Calculated properties

Compound	System	Theory	Remark	(+2/+1) charge transition level above the VBM of SnO [eV]	Distance below the SnO CBM of the Fermi level at which charge states +2 and +1 have equal formation energy [eV]	E(+2/+1) − EV, with EV of amorphous Al2O3 [eV]	Conduction band minimum of amorphous Al2O3 minus the (+2/+1) charge transition level [eV]
an O vacancy near the interface of amorphous Al2O3 on SnO(001)	3.8 Å into the amorphous Al2O3 from interface 2, at a site bonded to 3 Al	HSE06+D3(BJ)	one site in one model; one charge is only metastable; a nearby site is lower; a lower state of another sort isn't counted; not converged with the cell's size; a lower structure may be missing; this method missed its lab check	-1.04	1.28	2.32	3.11